Simulation summary

amorphous arsenic-antimony-selenium (20 at.% As, 20 at.% Sb and 60 at.% Se) was studied in r2SCAN+rVV10 (remark: a learned potential made the glass; this method failed its lab check; its conductivities tend to be low), where its Allen-Feldman thermal conductivity at 300 K equals 0.161 W/(m K) and its thermal diffusivity at 300 K equals 0.120 mm²/s. Within r2SCAN+rVV10, amorphous La0.56Al0.33Zr0.11Ox (remark: a learned potential made the glass) is found to have a mean Born charge (Al) of 2.66 e, a mean Born charge (La) of 4.03 e, a mean Born charge (O) of -2.35 e and a mean Born charge (Zr) of 4.73 e. Within r2SCAN+rVV10, amorphous Zn0.75Sn0.16Ge0.09Ox (remark: a learned potential made the glass; this method failed its lab check; its conductivities tend to be low) is found to have a Allen-Feldman thermal conductivity at 300 K of 0.770 W/(m K) and a thermal diffusivity at 300 K of 0.290 mm²/s. amorphous Si-Mg-O-N (cation ratio Si:Mg = 72:28, N/(N+O) = 0.4) was studied in r2SCAN+rVV10 (remark: a learned potential made the glass; this method failed its lab check; its conductivities tend to be low), where its Allen-Feldman thermal conductivity at 300 K equals 1.16 W/(m K) and its thermal diffusivity at 300 K equals 0.545 mm²/s. Within r2SCAN+rVV10, amorphous Si0.659N0.341:H (12 at.% H, ρ = 2.165 g/cm³) (remark: a learned potential made the glass) is found to have a Young's modulus of 107.086 GPa, a mean coordination of 3.597, a mean bond length of 2.031 Å, a formation energy of -0.386 eV/atom and a pressure of -3.884 GPa. Within r2SCAN+rVV10, amorphous Si11As6Se83 (remark: a learned potential made the glass) is found to have a density of 3.92 g/cm³. amorphous Si49C40N11 at 2.800 g/cm³ was studied in r2SCAN+rVV10 (remark: a learned potential made the glass), where its harmonic heat capacity (100 K) equals 0.158 J/(g K), its harmonic heat capacity (150 K) equals 0.328 J/(g K), its harmonic heat capacity (200 K) equals 0.489 J/(g K), its harmonic heat capacity (250 K) equals 0.627 J/(g K), its harmonic heat capacity (300 K) equals 0.740 J/(g K) and its harmonic heat capacity (400 K) equals 0.899 J/(g K). amorphous Ge50As17Se24S9 was studied in r2SCAN+rVV10 (remark: a learned potential made the glass), where its density equals 4.63 g/cm³. Within r2SCAN+rVV10, amorphous As28Sb8Te40Se24 (remark: a learned potential made the glass; this method failed its lab check; its conductivities tend to be low) is found to have a Allen-Feldman thermal conductivity (100 K) of 0.128 W/(m K), a Allen-Feldman thermal conductivity (150 K) of 0.133 W/(m K), a Allen-Feldman thermal conductivity (200 K) of 0.135 W/(m K), a Allen-Feldman thermal conductivity (250 K) of 0.136 W/(m K), a Allen-Feldman thermal conductivity (400 K) of 0.137 W/(m K) and a Allen-Feldman thermal conductivity (500 K) of 0.137 W/(m K). amorphous Hf50Lu30La12Si8 oxide was studied in r2SCAN+rVV10 (remark: a learned potential made the glass), where its harmonic heat capacity (100 K) equals 0.127 J/(g K), its harmonic heat capacity (150 K) equals 0.183 J/(g K), its harmonic heat capacity (200 K) equals 0.226 J/(g K), its harmonic heat capacity (250 K) equals 0.259 J/(g K), its harmonic heat capacity (300 K) equals 0.282 J/(g K) and its harmonic heat capacity (400 K) equals 0.312 J/(g K). amorphous TaTiSiOx (Ta:Ti:Si = 76:14:10) was studied in r2SCAN+rVV10 (remark: a learned potential made the glass), where its harmonic heat capacity (100 K) equals 0.139 J/(g K), its harmonic heat capacity (150 K) equals 0.206 J/(g K), its harmonic heat capacity (200 K) equals 0.259 J/(g K), its harmonic heat capacity (250 K) equals 0.299 J/(g K), its harmonic heat capacity (300 K) equals 0.329 J/(g K) and its harmonic heat capacity (400 K) equals 0.371 J/(g K). amorphous Ti69Nb20Si6La5 oxide was studied in r2SCAN+rVV10 (remark: a learned potential made the glass; this method failed its lab check; its conductivities tend to be low), where its Allen-Feldman thermal conductivity (100 K) equals 0.461 W/(m K), its Allen-Feldman thermal conductivity (150 K) equals 0.666 W/(m K), its Allen-Feldman thermal conductivity (200 K) equals 0.816 W/(m K), its Allen-Feldman thermal conductivity (250 K) equals 0.924 W/(m K), its Allen-Feldman thermal conductivity (400 K) equals 1.10 W/(m K) and its Allen-Feldman thermal conductivity (500 K) equals 1.16 W/(m K).